Relaxed structures from a DFT study of interstitial O near the interface of amorphous HfO2 on amorphous InGa3Zn2O8

They can include metastable forms and reference structures, such as a clean host or a free molecule. Learned potentials proposed many of the starting structures, and made any amorphous part.

A periodic cell (Ga60Hf80In20O321Zn40, charge +1, net moment 1 μB), relaxed in HSE06:
521
Lattice="11 11 0 -11 11 0 0 0 25.96" pbc="T T T"
O -4.748 8.414 0.013
O 6.304 8.369 0.007
Ga 0.841 4.842 0.155
Ga 0.858 15.859 0.209
O 0.627 1.337 0.382
O 0.635 12.342 0.396
Ga 1.794 9.35 0.561
Ga -9.198 9.351 0.57
O 4.522 5.742 0.715
O -6.724 10.991 0.669
O 4.287 10.988 0.66
O 4.483 16.751 0.737
O 0.471 8.09 0.84
O 0.573 19.006 0.802
O -0.731 5.836 0.915
O -7.559 8.463 0.931
O 3.439 8.459 0.895
Zn -6.239 12.889 0.998
Zn 4.748 12.898 0.994
O -0.754 16.835 0.975
In -1.259 2.444 1.093
In -1.256 13.427 1.117
O -3.279 9.944 1.3
O 7.673 9.995 1.308
O 1.82 5.507 1.634
O -3.826 5.852 1.687
Zn -3.707 11.829 1.696
Zn 7.267 11.88 1.701
O 1.815 16.5 1.7
O -3.819 16.853 1.721
Zn -3.929 7.964 1.772
Zn 7.072 7.965 1.798
In -1.211 9.79 1.824
In 9.747 9.841 1.853
O -10.002 10.354 1.943
O 1.045 10.367 1.948
Ga -6.508 9.768 2.095
Ga 4.489 9.778 2.096
Ga -9.611 12.285 2.133
Ga 1.4 12.285 2.148
O -4.781 13.602 2.148
O 6.209 13.629 2.133
Zn -5.281 15.561 2.111
Zn 5.692 15.592 2.073
Ga 0.506 6.764 2.246
O -7.863 13.026 2.179
O 3.148 13.021 2.193
O -1.989 7.763 2.348
Ga 0.499 17.769 2.284
O -1.972 18.818 2.329
O 0.576 3.023 2.384
In 3.462 6.759 2.433
O 0.585 14.016 2.408
O -2.109 3.735 2.533
Ga -2.117 5.623 2.527
O -1.653 11.839 2.477
O 9.326 11.879 2.476
Ga -2.106 16.585 2.538
In 3.449 17.768 2.471
O -2.107 14.705 2.565
Zn 2.605 3.845 2.684
Zn 2.62 14.836 2.716
O -5.789 8.073 2.868
O 5.207 8.077 2.851
O -5.23 11.037 2.975
O 5.753 11.06 2.989
O 1.723 7.839 3.122
O 1.697 18.856 3.161
O 4.216 4.913 3.356
O 4.224 15.91 3.376
O -0.412 5.791 3.528
O -7.68 10.175 3.46
O 3.333 10.157 3.479
Zn -3.445 13.834 3.636
Zn 7.544 13.892 3.61
O -0.416 16.782 3.564
Ga 1.504 9.639 3.729
Ga -9.509 9.662 3.732
Zn -6.96 12.008 3.697
Zn 4.036 12.002 3.717
Ga 0.15 4.067 3.877
Ga 0.163 15.061 3.901
O -0.701 9.623 3.969
O -0.732 20.656 3.994
O 1.17 11.742 4.085
O -9.845 11.75 4.072
O -2.819 6.042 4.295
O -2.822 17.063 4.282
O 1.885 4.28 4.546
In -1.954 7.947 4.491
Ga -4.255 10.64 4.457
Ga 6.73 10.649 4.466
In -0.913 11.776 4.503
In 10.071 11.802 4.511
In -1.968 18.966 4.488
O 1.894 15.267 4.58
Ga -5.554 7.872 4.712
Ga 5.421 7.874 4.705
O -3.904 8.879 4.681
O 7.074 8.882 4.664
O 3.469 6.898 4.88
O -2.979 11.959 4.933
O 8.009 11.957 4.943
O 3.461 17.895 4.878
O -0.768 2.969 5.027
O -0.749 13.948 5.042
Ga 3.449 5.053 5.149
O -4.408 14.58 5.076
O 6.602 14.564 5.095
Ga 3.457 16.054 5.168
O -7.319 12.955 5.272
O 3.678 12.956 5.288
Ga -3.784 16.199 5.541
Ga -3.787 5.19 5.555
O 1.602 9.281 5.582
O 1.604 20.307 5.586
O -5.107 6.434 5.72
O 5.898 6.442 5.71
O -5.132 11.231 5.959
O 5.856 11.225 5.979
In -9.097 12.237 6.012
In 1.898 12.242 6.021
Ga 2.753 8.013 6.133
Ga 2.754 19.028 6.117
Zn -5.934 13.903 6.158
Zn 5.061 13.905 6.171
O -6.43 8.687 6.325
O 4.562 8.689 6.337
O -1.278 7.894 6.448
O -1.283 18.899 6.445
O -0.206 0.326 6.556
O -0.2 11.312 6.556
Zn 0.009 9.309 6.688
Zn 0.003 20.319 6.683
Ga -0.555 3.401 6.795
O 4.068 4.526 6.82
Ga -3.558 12.085 6.758
Ga 7.426 12.097 6.758
Ga -0.548 14.391 6.806
O 4.073 15.53 6.842
Ga -6.258 10.37 7.095
Ga 4.729 10.37 7.116
O 1.053 2.64 7.293
O -0.465 5.142 7.294
O -3.06 5.19 7.274
O 1.046 13.619 7.33
O -0.45 16.138 7.287
O -3.046 16.184 7.256
Zn -5.338 7.234 7.416
Zn 5.65 7.236 7.405
O -7.969 10.996 7.373
O 3.017 11.001 7.388
O -1.919 2.333 7.562
Ga -1.879 6.61 7.618
O -4.676 13.317 7.557
O -1.908 13.321 7.571
O 6.312 13.32 7.574
Ga -1.864 17.599 7.605
O 2.04 7.418 7.714
O 2.058 18.423 7.703
O -2.693 10.756 7.784
O 8.288 10.76 7.779
O -3.596 7.646 8.237
O 7.391 7.638 8.238
Ga -1.088 11.644 8.193
Ga 9.891 11.655 8.178
Zn 0.925 5.882 8.282
Zn 0.937 16.893 8.269
O -5.216 10.392 8.586
O 5.766 10.388 8.618
In -3.314 3.61 8.671
O 0.405 9.804 8.667
In -3.305 14.602 8.66
O 0.423 20.798 8.652
Ga 4.224 4.671 8.752
Ga 4.212 15.671 8.775
O 4.543 6.644 8.875
O -6.447 6.661 8.893
Ga -3.553 9.414 8.854
Ga 7.446 9.41 8.853
Ga -8.79 10.337 8.888
Ga 2.195 10.333 8.9
Zn 1.789 2.672 8.997
Zn 1.793 13.642 9.025
O -7.218 13.885 9.145
O -0.803 6.898 9.21
Zn -5.507 12.518 9.164
Zn 5.464 12.546 9.189
O 3.781 13.876 9.167
O -0.803 17.894 9.2
Ga 2.859 18.392 9.44
Ga 2.85 7.378 9.452
O -4.972 15.633 9.547
O 2.365 5.467 9.609
O -7.54 9.181 9.592
O 3.455 9.166 9.559
O 6.018 15.64 9.574
O 2.386 16.454 9.584
O -9.028 11.794 9.938
Ga -0.274 8.68 10.011
O 1.968 11.766 9.987
O -1.089 11.993 10.025
O 9.889 11.991 10.003
Ga -0.266 19.691 10.001
O -2.046 9.322 10.132
O 8.948 9.307 10.114
O -3.808 13.052 10.079
O 7.173 13.068 10.089
In -4.68 6.65 10.2
In 6.344 6.639 10.158
O -2.138 4.17 10.446
O -2.129 15.169 10.426
O -4.572 8.847 10.485
O 6.421 8.831 10.489
O 1.339 7.836 10.616
Ga 4.857 9.89 10.645
O 1.344 18.804 10.584
O 1.077 3.165 10.708
Ga -1.45 5.877 10.677
Ga -6.139 9.885 10.693
Ga -1.444 16.878 10.671
O -6.146 11.704 10.76
O 4.834 11.708 10.786
O 1.137 14.144 10.761
Ga -2.681 11.942 11.011
Ga 8.31 11.953 11.002
Zn 0.48 11.435 11.122
Zn -10.514 11.483 11.076
O -2.856 6.866 11.177
In -7.664 12.987 11.178
In 3.322 13.003 11.221
O -2.852 17.86 11.188
Ga 1.817 4.775 11.397
Ga 1.851 15.814 11.386
Zn -3.744 14.48 11.54
Zn 7.216 14.498 11.545
O 3.509 4 11.702
O -0.027 5.359 11.699
Ga -3.044 8.812 11.681
Ga 7.951 8.819 11.675
O 3.537 15.028 11.71
O -0.02 16.324 11.674
O 5.065 6.641 11.807
O 0.13 20.609 11.796
O -5.919 6.701 11.872
O 0.101 9.602 11.874
In -0.732 3.178 12.026
In -0.71 14.155 12.01
O -3.282 10.694 12.216
O 7.737 10.69 12.195
O 4.462 9.352 12.347
O -6.468 9.405 12.413
Ga 4.719 5.04 12.503
Ga 1.137 8.042 12.507
O -2.617 13.115 12.489
O 8.341 13.121 12.497
Ga 4.706 16.095 12.546
Ga 1.157 19.045 12.473
O -0.016 1.329 12.746
O -0.004 12.29 12.807
O 2.11 17.326 12.811
O 2.111 6.34 12.858
O -8.172 11.948 12.889
O 2.842 11.978 12.962
O -4.766 15.127 12.951
O 6.229 15.167 12.97
Zn 5.648 8.026 13.081
Zn -5.303 8.083 13.199
O 1.255 3.726 13.296
O 1.271 14.725 13.328
O -0.391 7.413 13.446
O -3.395 8.256 13.373
O 7.542 8.258 13.366
Zn 10.446 10.444 13.392
O -0.412 18.418 13.375
Zn -0.584 10.424 13.483
Zn -7.587 10.223 13.645
Zn 3.463 10.237 13.62
O -1.314 4.219 13.819
O -1.284 15.217 13.793
Hf 0.271 16.537 13.845
Hf 0.245 5.51 13.881
O 2.105 19.628 14.042
Hf 1.566 1.917 14.069
O 2.111 8.629 14.098
Hf -3.563 11.788 14.09
Hf 7.49 11.841 14.076
Hf 1.533 12.948 14.091
O 4.32 5.24 14.36
O 4.324 16.29 14.397
Zn -2.069 7.467 14.528
Zn -2.077 18.481 14.464
Hf 3.143 6.877 14.701
O -2.034 10.684 14.741
O 9.015 10.689 14.666
O -5.234 13.035 14.699
O 5.762 13.058 14.688
Hf 3.184 17.985 14.733
O 4.93 7.895 14.908
O -10.315 10.901 14.892
O -6.066 7.973 14.988
Hf -5.217 15.027 15.013
Hf 5.781 15.057 15.024
O 0.592 10.835 15.086
O 6.169 10.646 15.248
O -4.836 10.62 15.283
O -2.513 13.133 15.332
O 8.505 13.121 15.338
O 1.692 16.661 15.336
O 1.667 5.627 15.386
O 3.406 10.561 15.542
O -7.955 13.433 15.454
O 2.988 13.426 15.515
O -3.636 5.05 15.647
O -0.898 5.926 15.648
O -7.679 10.598 15.556
O -3.629 16.074 15.563
O -0.892 16.945 15.607
O 0.389 2.27 15.707
O 0.353 13.248 15.739
Hf -1.815 4.043 15.843
Hf -1.826 15.079 15.776
O 7.974 7.978 16.112
Hf 1.608 9.449 16.148
Hf 10.056 11.809 16.063
Hf -1.046 11.852 16.121
Hf -6.364 12.001 16.098
Hf 4.597 12.069 16.066
O -2.998 7.885 16.169
Hf 6.171 8.841 16.197
Hf -9.455 9.589 16.258
Hf -4.787 8.842 16.442
O 2.707 7.645 16.602
O 2.674 18.7 16.614
O 0.035 8.119 16.726
O 0.029 19.061 16.673
O 5.4 14.857 17.005
O -5.533 14.997 17.016
Hf 0.749 17.172 17.043
Hf 1.871 3.034 17.104
O -0.023 4.101 17.097
Hf 0.677 6.181 17.103
O -0.036 15.132 17.083
Hf 1.804 13.989 17.154
O -0.046 21.52 17.349
O -5.482 7.15 17.536
O -0.835 10.391 17.523
O 5.502 7.288 17.567
O 8.677 10.299 17.58
O -5.007 12.209 17.604
O -2.535 4.197 17.746
O 5.801 12.073 17.674
O -2.551 15.293 17.698
Hf -1.693 19.35 17.693
Hf -4.115 5.588 17.811
Hf -1.829 8.487 17.76
O -7.419 12.923 17.839
Hf -4.109 16.592 17.8
O -1.39 1.744 17.857
O -3.437 9.706 17.893
O 7.379 9.796 17.91
O 2.306 10.066 17.877
O -1.493 12.855 17.886
O 3.447 12.914 17.924
O 2.188 4.855 18.017
O 5.084 9.442 17.962
O -5.938 9.667 17.981
O -8.552 10.023 17.953
O 2.178 15.833 18.011
Hf -7.3 8.127 18.439
O 1.194 1.855 18.537
Hf 3.585 8.024 18.487
O 1.008 12.744 18.538
O -2.744 6.803 18.683
O -2.725 17.872 18.651
Hf -5.676 13.841 18.791
Hf 5.212 13.841 18.8
Hf -0.905 3.538 18.919
O -0.241 5.717 18.942
Hf -0.955 14.668 18.902
O -0.261 16.85 18.88
O 1.615 7.492 19.027
O 1.671 18.566 19.018
Hf -4.561 10.925 19.203
Hf 10.078 11.233 19.154
Hf -0.915 11.455 19.252
Hf 2.625 11.506 19.334
Hf -8.274 11.558 19.285
Hf 6.396 11.046 19.409
O 6.095 15.71 19.423
O -4.907 15.794 19.399
O -0.828 19.688 19.479
O -0.887 8.376 19.579
O 3.813 6.405 19.659
O 3.82 17.434 19.657
O -4.048 13.117 19.805
O 6.868 13.081 19.788
Hf 1.743 5.571 19.95
Hf 1.772 16.677 19.911
O -6.331 11.939 19.963
O 4.573 11.932 20.036
O 3.293 9.396 20.093
O 0.783 10.73 20.121
O -2.606 10.807 20.121
O -7.699 9.386 20.165
O -10.155 10.825 20.155
O 8.325 10.816 20.166
O -2.157 15.555 20.246
O -2.103 4.427 20.307
O 0.693 14.947 20.298
O -1.032 1.909 20.363
O 0.731 3.841 20.351
O -6.755 14.434 20.434
O 4.176 14.448 20.449
Hf -1.553 6.441 20.456
O -1.143 13.115 20.475
Hf -1.529 17.489 20.47
Hf 1.04 19.829 20.549
Hf 0.906 8.742 20.566
O -4.828 9.757 20.929
O 6.141 9.791 21.03
O -8.567 12.589 21.138
O 2.293 12.645 21.135
Hf 4.736 5.314 21.188
Hf 4.687 16.346 21.193
O 0.395 17.851 21.249
O 0.383 6.742 21.307
O -2.923 7.675 21.34
Hf -3.366 14.254 21.313
Hf 7.499 14.314 21.274
O -2.921 18.7 21.299
Hf 0.588 2.157 21.488
Hf 0.519 13.381 21.581
O 2.618 16.614 21.742
O 2.66 5.582 21.755
Hf -2.886 9.623 21.8
Hf 8.148 9.634 21.839
Hf 4.356 9.048 21.886
Hf -6.59 9.07 21.893
O -0.691 9.473 21.941
O -0.7 20.504 21.941
O -4.419 4.94 21.988
O -5.727 7.189 22.012
O 5.301 7.188 21.996
Hf -6.752 13.012 22.013
Hf 4.14 13.026 22.035
O -4.356 15.907 21.966
O 2.275 8.418 22.146
O 2.274 19.46 22.207
O -1.855 16.714 22.442
O -1.92 5.698 22.513
O 4.154 10.97 22.531
O -4.735 13.151 22.519
O 6.156 13.158 22.5
O -6.711 10.984 22.552
O -2.364 2.779 22.859
O -6.743 14.97 22.902
O 4.182 14.99 22.912
Hf -3.759 17.675 22.93
Hf -3.79 6.706 22.967
O -2.279 13.85 22.971
O 0.451 3.382 23.088
Hf 1.629 6.751 23.089
Hf 1.61 17.779 23.097
O 0.471 0.887 23.227
O 0.405 11.975 23.248
O 0.471 14.541 23.167
O -3.88 8.751 23.444
O 7.252 8.681 23.51
O -2.313 10.732 23.483
O 8.695 10.743 23.529
Hf -1.318 4.284 23.782
Hf -0.315 10.159 23.758
Hf -0.319 21.137 23.775
Hf -1.38 15.437 23.936
O 0.346 8.202 23.977
O -6.743 8.932 24.037
O 4.284 8.93 24.02
O -7.827 12.71 24.029
O 3.143 12.723 24.042
O 0.278 19.187 23.975
O 5.796 5.973 24.447
O 3.105 6.361 24.413
Hf -3.892 13.206 24.436
Hf 7.069 13.219 24.394
O 3.086 17.372 24.407
O 0.277 5.767 24.47
O -5.229 5.975 24.478
Hf -7.07 10.864 24.578
Hf 3.902 10.864 24.567
O 0.303 16.806 24.553
Hf 1.273 2.164 24.658
O -4.91 11.317 24.726
O 6.069 11.31 24.671
Hf 1.247 13.209 24.691
O -2.49 17.486 24.704
Hf 4.136 4.483 24.787
O -2.604 6.764 24.761
Hf 4.123 15.503 24.799
O -2.977 3.971 24.959
O -9.086 10.288 24.973
O 1.908 10.286 24.96
Hf -3.497 9.934 25.133
O -2.997 14.928 25.093
Hf 7.491 9.961 25.157
O 2.31 3.828 25.437
Hf -0.82 7.349 25.376
Hf -6.386 7.466 25.376
Hf 4.639 7.457 25.358
O -5.592 14.007 25.411
O 5.406 14.016 25.399
Hf -0.83 18.363 25.439
O -0.344 3.481 25.501
O -1.381 9.429 25.495
O 2.32 14.835 25.496
O -0.342 14.508 25.555
O -1.399 20.407 25.553
Zn -3.758 5.509 25.781
Zn -3.824 16.497 25.817
O -2.769 12.3 25.898
O 8.189 12.341 25.881
